Simulation summary

CuGaO2 in Cmc21, +0.75% biaxial strain in the (001) plane; rev-vdW-DF2; first-shell O bond distance (max.) 2.174 Å; perpendicular strain ε<sub>⊥</sub> along the (001) normal -1.269 %
Ta<sub>2</sub>O<sub>5</sub> in Pmmn, No. 59, ε_[010] = -0.75%, uniaxial; PBE; first-shell O bond distance (max.) 2.206 Å; average lateral strain 0.257 %
Pb<sub>2</sub>HfTiO<sub>6</sub> in Pmm2, No. 25, biaxially strained by -3% in the (001) plane; PBE; first-shell O bond distance (max.) 2.075 Å; perpendicular strain ε<sub>⊥</sub> along the (001) normal 9.521 %
baddeleyite-type TaNO, biaxially strained by -4.5% in the (001) plane; PBE; first-shell O bond distance (max.) 2.223 Å; perpendicular strain ε<sub>⊥</sub> along the (001) normal 3.910 %
MoCr3O8 in Cmmm; PBE; first-shell O bond distance (max.) 1.983 Å
SrPbZr<sub>2</sub>O<sub>6</sub> in Pmm2, No. 25; PBE; first-shell O bond distance (max.) 2.137 Å
monoclinic BaBiO<sub>3</sub> in C2/m, No. 12, biaxially strained by +2% in the (100) plane; PBE; first-shell O bond distance (max.) 2.364 Å; perpendicular strain ε<sub>⊥</sub> along the (100) normal -1.277 %
Na3FeO4 in Pmn21, +0.8% biaxial strain in the (001) plane; LDA; first-shell O bond distance (max.) 1.736 Å; perpendicular strain ε<sub>⊥</sub> along the (001) normal -0.655 %
ordered W<sub>0.5</sub>Mo<sub>0.5</sub>O<sub>3</sub> in Cmm2, No. 35, ε_[100] = +2%, uniaxial; PBE; first-shell O bond distance (max.) 1.817 Å; average lateral strain -0.714 %
SiO<sub>2</sub> in Ima2, No. 46, biaxially strained by +2.25% in the (100) plane; PBEsol; first-shell O bond distance (max.) 1.622 Å; perpendicular strain ε<sub>⊥</sub> along the (100) normal -2.263 %
ordered Mg<sub>0.5</sub>Zn<sub>0.5</sub>O in Pmn2<sub>1</sub>, No. 31, biaxially strained by -0.5% in the (001) plane; PBEsol; first-shell O bond distance (max.) 2.024 Å; perpendicular strain ε<sub>⊥</sub> along the (001) normal 0.741 %
GdGa<sub>3</sub>O<sub>6</sub> in Cm, No. 8, biaxially strained by +2.4% in the (001) plane; PBE; first-shell O bond distance (max.) 2.333 Å; perpendicular strain ε<sub>⊥</sub> along the (001) normal -1.358 %